Simulation summary

When SrWF6 in Fm-3m (started as I4/m) is calculated with BEEF-vdW, the volume is 21.9 Å³/atom.
We ran DFT (PBEsol) on CdZn₂Te₃ in P3m1 and found that its volume is 30.0 Å³/atom.